DFT results

V3Ga (Cmmm), (010) surface, 8.3 Å film; r2SCAN+rVV10 (remark: doubtful: it includes the strain energy of another functional's geometry); surface energy σ 2.20 J m⁻²
Ga5P2As3(11-20) surface (No. 160), 6.0 Å slab; PET-OMAD-S (machine-learned potential); surface energy σ 0.75 J m⁻²
Al2Cu(100) surface (No. 12), 20.1 Å slab; PET-MAD-S 1.6 (machine-learned potential); surface energy σ 1.06 J m⁻²
TaSTe (I-4m2), (001) surface, 10.4 Å film; vdW-DF2 (remark: doubtful: it includes the strain energy of another functional's geometry); surface energy σ 0.18 J m⁻²
B1 lead sulfide(001) surface, 11.8 Å slab; PW91 (remark: doubtful: it includes the strain energy of another functional's geometry); surface energy σ 0.18 J m⁻²
palladium diselenide(001) surface (No. 205), 9.4 Å slab; DFT (PBE); surface energy σ 0.20 J m⁻²
Li2Sn5(100) surface (No. 127), 10.2 Å slab; DFT (PBEsol); surface energy σ 0.56 J m⁻²
Al2CTe(11-20) surface (No. 160), 9.0 Å slab; DFT (PBE); surface energy σ 0.39 J m⁻²
silica(100) surface (No. 141), 7.0 Å slab; DFT (LDA) (remark: doubtful: it includes the strain energy of another functional's geometry); surface energy σ 1.58 J m⁻² [measured: SiO2 (amorphous): mean surface energy 0.259 J/m² (296 K, surface in air, HF solution calorimetry)]
rock-salt hafnium carbide(110) surface (No. 225), 6.5 Å slab; LDA (VWN) (remark: doubtful: it includes the strain energy of another functional's geometry); surface energy σ 3.97 J m⁻² [measured: HfC (phase not stated): mean surface energy 1.825 J/m² (1773 K, multiphase equilibrium)]
SnGeO4(100) surface (No. 65), 6.5 Å slab; DFT (LDA) (remark: doubtful: it includes the strain energy of another functional's geometry); surface energy σ 1.24 J m⁻²
IrIn2(010) surface (No. 70), 10.0 Å slab; DFT (LDA) (remark: doubtful: it includes the strain energy of another functional's geometry); surface energy σ 1.25 J m⁻²
IrCu3Al5 (Imm2), (010) surface, 19.5 Å film; DFT (PBE) (remark: doubtful: it includes the strain energy of another functional's geometry); surface energy σ 1.14 J m⁻²
NiCoO2(11-20) surface (No. 166), 7.0 Å slab; DFT (r2SCAN) (remark: doubtful: it includes the strain energy of another functional's geometry); surface energy σ 1.71 J m⁻²
Ni2GeSi (Pmn21), (100) surface, 10.1 Å film; DFT (LDA) (remark: doubtful: it includes the strain energy of another functional's geometry); surface energy σ 2.05 J m⁻²
magnesium zirconate(11-20) surface (No. 161), 5.3 Å slab; PET-OMat-S (machine-learned potential); surface energy σ 0.99 J m⁻²
In2AlAs3 (I-4m2), (100) surface, 8.5 Å film; DFT (r2SCAN) (remark: doubtful: it includes the strain energy of another functional's geometry); surface energy σ 0.64 J m⁻²
Zr2Ag(001) surface (No. 139), 6.0 Å slab; EAM (force field); surface energy σ 1.95 J m⁻²
L11 NiCu(11-20) surface (No. 166), 7.4 Å slab; PET-OMat-S (machine-learned potential); surface energy σ 2.15 J m⁻²
bismuth arsenate(001) surface (No. 88), 5.8 Å slab; PBE+D3 (remark: doubtful: it includes the strain energy of another functional's geometry); surface energy σ 0.80 J m⁻²
anatase-type zirconia(001) surface, 13.3 Å slab; PET-OMAD-S (machine-learned potential); surface energy σ 1.21 J m⁻² [measured: ZrO2 (monoclinic, P21/c): mean surface energy 1.9 J/m² (surface enthalpy, derived from calorimetric data)]
ilmenite-type MgSnO3 (R-3), (0001) surface, 4.7 Å film; PBE+D3(BJ) (remark: doubtful: it includes the strain energy of another functional's geometry); surface energy σ 1.18 J m⁻²
copper germanium selenide(010) surface (No. 9), 6.0 Å slab; r2SCAN+D3(BJ)-ATM (remark: doubtful: it includes the strain energy of another functional's geometry); surface energy σ 0.49 J m⁻²
zinc-blende aluminum phosphide(110) surface (No. 216), 7.7 Å slab; MACE-MPA-0 (machine-learned potential); surface energy σ 0.83 J m⁻²